Computed values

Li2InSbS4 (P2/c) was studied in r2SCAN, where its clamped-ion dielectric permittivity ε(∞) equals 11.20, its lowest optic-mode frequency ω_opt,min equals -30 cm⁻¹, its highest phonon frequency at Γ with the non-analytical term correction equals 318 cm⁻¹, its maximum principal refractive index n_max equals 3.55 and its average transverse effective charge of indium equals 5.28 e.